compound & symmetry & theory & result \\
\hline
AuMn$_2$Zr$_3$ & P4/mmm, no. 123 & r²SCAN & unscreened Drude plasma energy 4.85 eV; minimum Drude plasma frequency over polarization directions 4.58 eV; lowest plasmon energy ħω_pl 14.25 eV; Q$_{LSP}$ (−ε′/ε″) at 633 nm 0.25; solar absorptivity of the opaque material 41 %; fraction of daylight transmitted by a 10-nm-thick film 29 % \\
IrNiScSi$_3$ & I4/mmm, no. 139 & r²SCAN & unscreened Drude plasma energy 3.67 eV; minimum Drude plasma frequency over polarization directions 2.89 eV; lowest plasmon energy ħω_pl 19.47 eV; solar absorptivity of the opaque material 48 %; fraction of daylight transmitted by a 10-nm-thick film 26 %; hyperbolic spectral bandwidth Δ(ħω) 0.00 eV \\
NpSi & Pnma, no. 62 & r²SCAN & unscreened Drude plasma energy 2.77 eV; minimum Drude plasma frequency over polarization directions 2.42 eV; lowest plasmon energy ħω_pl 14.84 eV; solar absorptivity of the opaque material 52 %; fraction of daylight transmitted by a 10-nm-thick film 28 %; hyperbolic spectral bandwidth Δ(ħω) 0.00 eV \\
ZrPd2Pt5 & I4/mmm & r²SCAN & unscreened Drude plasma energy 4.01 eV; minimum Drude plasma frequency over polarization directions 2.95 eV; Q$_{LSP}$ (−ε′/ε″) at 633 nm 0.45; solar absorptivity of the opaque material 33 %; fraction of daylight transmitted by a 10-nm-thick film 18 %; hyperbolic spectral bandwidth Δ(ħω) 0.00 eV \\
LaRhRuSi$_2$ & I$\bar{4}$m2, no. 119 & r²SCAN & unscreened Drude plasma energy 4.24 eV; minimum Drude plasma frequency over polarization directions 3.39 eV; lowest plasmon energy ħω_pl 15.33 eV; solar absorptivity of the opaque material 49 %; fraction of daylight transmitted by a 10-nm-thick film 29 %; hyperbolic spectral bandwidth Δ(ħω) 0.00 eV \\
Ag$_2$BaSr & Amm2, no. 38 & r²SCAN & unscreened Drude plasma energy 3.71 eV; minimum Drude plasma frequency over polarization directions 3.02 eV; lowest plasmon energy ħω_pl 7.67 eV; Q$_{LSP}$ (−ε′/ε″) at 633 nm 0.60; solar absorptivity of the opaque material 40 %; fraction of daylight transmitted by a 10-nm-thick film 45 % \\
GeSc & Cmcm, no. 63 & r²SCAN & unscreened Drude plasma energy 3.97 eV; minimum Drude plasma frequency over polarization directions 2.27 eV; lowest plasmon energy ħω_pl 16.08 eV; solar absorptivity of the opaque material 51 %; fraction of daylight transmitted by a 10-nm-thick film 31 %; hyperbolic spectral bandwidth Δ(ħω) 0.00 eV \\
CaLaSi$_4$ & I$\bar{4}$m2, no. 119 & r²SCAN & unscreened Drude plasma energy 4.15 eV; minimum Drude plasma frequency over polarization directions 2.56 eV; lowest plasmon energy ħω_pl 14.80 eV; Q$_{LSP}$ (−ε′/ε″) at 633 nm 0.05; solar absorptivity of the opaque material 43 %; fraction of daylight transmitted by a 10-nm-thick film 27 % \\
IrAuSn4 & P4/mmm & r²SCAN & unscreened Drude plasma energy 5.14 eV; minimum Drude plasma frequency over polarization directions 4.86 eV; lowest plasmon energy ħω_pl 14.38 eV; Q$_{LSP}$ (−ε′/ε″) at 633 nm 0.09; solar absorptivity of the opaque material 39 %; fraction of daylight transmitted by a 10-nm-thick film 20 % \\
Ag$_4$In$_2$Mg$_3$Zn$_2$ & P$\bar{3}$m1, no. 164 & r²SCAN & unscreened Drude plasma energy 6.36 eV; minimum Drude plasma frequency over polarization directions 5.89 eV; lowest plasmon energy ħω_pl 10.49 eV; Q$_{LSP}$ (−ε′/ε″) at 633 nm 0.48; solar absorptivity of the opaque material 27 %; fraction of daylight transmitted by a 10-nm-thick film 15 % \\
Mn$_{2}$YSi$_{2}$C & P4/mmm, #123 & r²SCAN & unscreened Drude plasma energy 3.52 eV; lowest plasmon energy ħω_pl 16.79 eV; solar absorptivity of the opaque material 45 %; fraction of daylight transmitted by a 10-nm-thick film 28 %; average interband ε₂ between 800 and 2500 nm 33 \\
Ga$_9$Sr$_3$Zn$_2$ & Immm, no. 71 & r²SCAN & unscreened Drude plasma energy 4.49 eV; minimum Drude plasma frequency over polarization directions 3.94 eV; lowest plasmon energy ħω_pl 12.92 eV; Q$_{LSP}$ (−ε′/ε″) at 633 nm 0.09; solar absorptivity of the opaque material 34 %; fraction of daylight transmitted by a 10-nm-thick film 15 % \\
AuNiSn$_4$Sr$_2$ & Amm2, no. 38 & r²SCAN & unscreened Drude plasma energy 4.29 eV; minimum Drude plasma frequency over polarization directions 3.26 eV; lowest plasmon energy ħω_pl 12.29 eV; solar absorptivity of the opaque material 46 %; fraction of daylight transmitted by a 10-nm-thick film 30 %; hyperbolic spectral bandwidth Δ(ħω) 0.00 eV \\
CaGa$_6$Ni$_6$ & Immm, no. 71 & r²SCAN & unscreened Drude plasma energy 3.98 eV; minimum Drude plasma frequency over polarization directions 2.63 eV; lowest plasmon energy ħω_pl 14.96 eV; Q$_{LSP}$ (−ε′/ε″) at 633 nm 0.60; solar absorptivity of the opaque material 36 %; fraction of daylight transmitted by a 10-nm-thick film 33 % \\
Al$_5$CaLa$_4$ & P4/mmm, no. 123 & r²SCAN & unscreened Drude plasma energy 2.98 eV; minimum Drude plasma frequency over polarization directions 2.66 eV; lowest plasmon energy ħω_pl 11.96 eV; Q$_{LSP}$ (−ε′/ε″) at 633 nm 0.10; solar absorptivity of the opaque material 39 %; fraction of daylight transmitted by a 10-nm-thick film 17 % \\
IrZn$_6$ & Cmmm, no. 65 & r²SCAN & unscreened Drude plasma energy 5.31 eV; minimum Drude plasma frequency over polarization directions 4.37 eV; lowest plasmon energy ħω_pl 14.50 eV; solar absorptivity of the opaque material 42 %; fraction of daylight transmitted by a 10-nm-thick film 32 %; hyperbolic spectral bandwidth Δ(ħω) 0.00 eV \\